When the gas-phase dissociation Sb(vinyl)Cl2 → SbCl2 + C2H3 is calculated with r²SCAN-D4//ωB97X-D3(BJ) (remark: not checked against measurements), the bond dissociation energy at 0 K is 2.59 eV.

When the InH3 + CO dissociation channel of the isolated InH3(CO) molecule is calculated with r²SCAN-D4//ωB97X-D3(BJ) (remark: not checked against measurements), the bond dissociation energy at 0 K is 0.28 eV.

When the dissociation of WClBr4 into WBr4 and Cl in the gas phase is calculated with r²SCAN-D4//ωB97X-D3(BJ) (remark: not checked against measurements), the bond dissociation energy at 0 K is 2.81 eV.

We ran PBE0-D3(BJ)//ωB97X-D3(BJ) on the dissociation of SnH3(NCO) into SnH2(NCO) and H in the gas phase (remark: not checked against measurements) and found that its bond dissociation energy at 0 K is 3.03 eV.

We ran B2GP-PLYP-D3(BJ)//ωB97X-D3(BJ) on the gas-phase dissociation i-C3F7I → CF3CFI + CF3 (parent molecule: heptafluoro-2-iodopropane) (remark: not checked against measurements) and found that its bond dissociation energy at 0 K is 3.62 eV.

We ran ωB97M-V//ωB97X-D3(BJ) on the dissociation of PHBr2 into PBr2 and H in the gas phase (remark: not checked against measurements) and found that its bond dissociation energy at 0 K is 3.07 eV.

When the dissociation of SbOF3 into SbF3 and O in the gas phase is calculated with PBE0-D3(BJ)//ωB97X-D3(BJ) (remark: not checked against measurements), the bond dissociation energy at 0 K is 1.79 eV.

We ran r²SCAN-D4//ωB97X-D3(BJ) on the gas-phase dissociation IF3 → IF2 + F (remark: not checked against measurements) and found that its bond dissociation energy at 0 K is 2.98 eV.

When the AlCl2 + SH dissociation channel of the isolated AlCl2(SH) molecule is calculated with ωB97M-V//ωB97X-D3(BJ) (remark: not checked against measurements), the bond dissociation energy at 0 K is 4.04 eV.

When the gas-phase dissociation HfCp2Br → HfCp2 + Br is calculated with r²SCAN-D4//ωB97X-D3(BJ) (remark: not checked against measurements; a ground state's spin is unsure), the bond dissociation energy at 0 K is 4.79 eV.

We ran PBE0-D3(BJ)//ωB97X-D3(BJ) on the gas-phase dissociation SiH2Me2 → SiH2Me + CH3 (remark: not checked against measurements) and found that its bond dissociation energy at 0 K is 3.69 eV.

We ran r²SCAN-D4//ωB97X-D3(BJ) on bond breaking in a free SnCl molecule to give neutral Sn and Cl atoms (remark: not checked against measurements; an atom's spin-orbit lowering may be too small) and found that its bond dissociation energy at 0 K is 3.96 eV.